First-principles data

PbHg3Na4Li8 in Pm-3m, #221 by PBEsol (remark: doubtful) => alloy formation enthalpy from the Fm-3m parent compounds Li2NaPb and Li2NaHg 7.758 meV atom⁻¹
Li8Na4HgPb3 in Pm-3m by PBEsol (remark: doubtful) => alloy formation enthalpy from the Fm-3m parent compounds Li2NaPb and Li2NaHg -5.171 meV atom⁻¹
PbHgNa2Li4 in P4/mmm, #123 by PBEsol (remark: doubtful: the cell and its end members may not have kept one structure) => alloy formation enthalpy from the Fm-3m parent compounds Li2NaPb and Li2NaHg -1.782 meV atom⁻¹